RPBE//rev-vdW-DF2 predicts that Co(N,N,N',N'-tetramethylethylenediamine)(CH<sub>3</sub>)Cl* + H* → Co(N,N,N',N'-tetramethylethylenediamine)Cl* + CH<sub>4</sub>* on Co(0001) (tmeda: tetramethylethylenediamine) (remark: the barrier may be far too high, as the path may not begin at the reactant's lowest pose; only an estimate, as no saddle converged; further bonds break past the saddle) has an activation barrier from the separately adsorbed reactants of 1.46 eV.
r2SCAN+rVV10 predicts that a C atom (in C2H3O; bonded to O and C, and to O of the surface) of reacted acetic acid (split into C2H3O (on O and Pt) and OH (on Pt)) on Pt(111), with a quarter layer of O in fcc hollows (2×2) (coverage 0.94 per nm²) (remark: other products may be lower) has a bond length C-O of 1.27 Å, a bond length C-C of 1.50 Å, a bond length C-O (to the surface) of 1.27 Å and a height above the adsorbate-free surface's top heavy atom of 1.5 Å.
HSE06 ΔSCF on r2SCAN+rVV10 geometries predicts that an As atom (bonded to 3 H, and to Hf of the surface) of intact adsorbed AsH3 on clean monoclinic HfO<sub>2</sub>(-111) surface (coverage 0.76 × 10¹⁴ cm⁻²) (remark: its lab check passed, but had no case like this; its calibration, in a metal, may not carry over) has a core-level As 3d5/2 binding energy (from the vacuum level of the adsorbate-free surface, calibrated to one measured line) of 48.60 eV.
r2SCAN gives a single GeS sheet adopting the SnS crystal structure (at -2% strain along the zigzag axis with the other axis held, in a form that is relaxed from a start with the two planes slid opposite ways, and the metals close together between the chalcogens, on the polar form's lattice) (remark: not checked against measurements) an energy relative to the polar form of 109.29 meV per 4-atom cell.
RPBE ΔSCF on r2SCAN+rVV10 geometries gives a C atom (in C2H6N; bonded to 3 H and N; one of 2 alike) of the adsorbed product of the step SiMe3(NMe2) → SiMe3* + NMe2* on bare Re(0001) (coverage 0.95 per nm²) (remark: not checked against measurements; the product may have lower forms) a core-level C 1s binding-energy shift (relative to C bonded to 3 H and N in gaseous SiMe3(NMe2), after adding the adsorbate-free surface's work function) of -1.02 eV.
r2SCAN+rVV10 gives a bilayer of GaSe-type In2SeTe (Se-In-In-Te from the bottom) sliding from AbbA BaaB to AbbA CbbC stacking (sites lettered from the bottom, anions in capitals) (remark: not checked against measurements) a sliding barrier (out of AbbA BaaB stacking) of 19.48 meV per unit cell and a peak interlayer shear stress (out of AbbA CbbC stacking) of 302 MPa.
HISS predicts that an Al vacancy near the interface of Al2O3 on Al0.25Ga0.75N(0001) (6.0 Å into the Al0.25Ga0.75N from interface 1, the Ga face, (0001), of Al0.25Ga0.75N against Al2O3, at a site bonded to 4 N) (remark: one site in one model; the defect moves or rebonds away from this site; the same calculation in HSE06 missed its lab check) has a transition level above valence band of Al0.25Ga0.75N (+4/+3) of 0.61 eV and a transition level above valence band of Al0.25Ga0.75N (+3/0) of 1.37 eV.
HISS + transition-state theory with r2SCAN prefactors predicts that a-In-Hf-Zn-O (In:Hf:Zn = 3:1:2) containing an H_i defect (site-averaged) (remark: a learned potential made the glass; not checked against measurements; leaves out hops that are too fast for the theory, which lowers the mean) has a log10 of the lowest-barrier hop's rate per second (charge +1, the proton moves to another O, at 400 °C) of 8.2.
r2SCAN+rVV10 gives the reaction Si-O + HBr → Si-Br + H-O of one molecule with one Si-O bond in borophosphosilicate glass (Si<sub>28</sub>B<sub>6</sub>P<sub>4</sub>O<sub>75</sub>, B:P:Si = 3:2:14) (at one 1.62 Å bond selected for a low transition-state energy, attacked Si coordinated by 4 O, leaving O by 1 B and 1 Si, Si–O–B angle 123°) (remark: the glass is a bond-switching model; rough, as the saddle's unstable mode wasn't resolved; a higher saddle may lie on the way) a zero-point correction to the transition-state energy (relative to the free gas and the empty glass) of 0.14 eV.
r2SCAN gives a Ga atom (with a share of the trapped electrons; neighbours O at 1.88, 1.95, 2.03 and 2.09 Å; nearest metal Ga at 2.41 Å; 2.56 Å from the defect) at interstitial H (charge -1; as a hydroxyl; nearest metals Ga at 2.4 Å, Ga at 2.6 Å, Ga at 2.7 Å, Zn at 3.0 Å and Ga at 3.2 Å) in amorphous Ga-Zn oxide (Ga:Zn = 5:1) (remark: not checked against measurements; a learned potential made the glass; metals trap two of the electrons; without the cell's charged background, about 0.2 eV higher per unit of positive charge; with the core hole its sign may differ) an initial-state Ga 1s binding-energy shift (relative to its element's mean in the defect-free film) of -0.19 eV and an initial-state Ga 1s binding-energy shift (relative to the same atom without the defect) of -0.01 eV.
HSE06 gives a lithium atom occupying a zirconium lattice site in baddeleyite (zirconia) (charge -2, spin 1/2, about C1 symmetry, nucleus: Zr with 7 O at 2.03 to 2.25 Å, 2.17 Å from the atom with the most spin) (remark: this charge is never the stable one) a net spin on the atom (in its Voronoi cell) of -0.013 electrons, a net s spin on the atom (in its PAW sphere) of -0.003 electrons, a net p spin on the atom (in its PAW sphere) of -0.001 electrons and a net d spin on the atom (in its PAW sphere) of -0.011 electrons.
r2SCAN with HSE06 band edges gives a boron interstitial defect in cubic ordered ZnSe<sub>0.25</sub>S<sub>0.75</sub> [P-43m, #215] (alloy with an ordered atomic arrangement) (remark: a lower state may be missing; an unsure finite-size correction; such peaks were too low in GaN) an emission peak if radiative (hole capture at charge +2) of 0.81 eV.
r2SCAN predicts that Al on Zn's site next to Mg on Zn's site in wurtzite ZnO [P63mc] (charge +1, Cs symmetry, local vibrational mode: the 8th highest of 9, in a phonon gap) (remark: its lab check passed, but had no case like this) has an isotope shift of the harmonic wavenumber (²⁶Mg in place of ²⁴Mg at the defect's Mg) of -0.9 cm-1.
RPBE gives N diffusion along the Mo(110)/Ti(0001) coincidence interface (heterointerface cell of 15:14 surface cells at 0.4°, Ti lattice strained to fit by 1.4% and -0.6%) (remark: the same calculation in r2SCAN missed its lab check; an idealized interface; may depend on the cell's width; some host atoms leave their sites in the lowest form; the defect probably lies lower away from the interface; a lower structure of the clean boundary exists) an energy of the interstitial N above the most stable state of N there of 0.00 eV.
optB88-vdW//rev-vdW-DF2 predicts that CCHCHCC(a) → CHCC(a) + CHC(a) on the copper (111) surface (remark: not checked against measurements) has a reaction energy (each species adsorbed separately) of 1.55 eV.
CCSD(T)//ωB97X-D3(BJ) gives the gas-phase fragmentation of AlH(NiPr<sub>2</sub>) into separated NiPr<sub>2</sub>⁺ (isomerized) and AlH⁻ ions by inelastic electron scattering (remark: not checked against measurements) a thermochemical threshold energy at 0 K of 6.90 eV.